Simulation summary

1. Cr1 Rh8 [No. 139]: MACE-MPA-0 (machine-learned potential) bulk modulus B_0 279 GPa
2. Ag1 Cu3 Sb4 [No. 8]: PET-OMat-S (machine-learned potential) bulk modulus B_0 72 GPa